Simulation summary

Compound & Method & Hafnium-hydrogen distance in the activated complex (bond being broken) [angstrom] & abs(ν$_{imag}$) at the TS, rigid slab [cm⁻¹] & Bader charge on the adsorbate in the transition state (net) [e] & Zero-point energy correction to the forward activation energy [eV] \\
\hline
loss of one H atom from adsorbed HfHF to the Hf/N-terminated HfN(100) surface, leaving HfF* and H* & rev-vdW-DF2 & 3.37 & 326 & -0.54 & -0.06 \\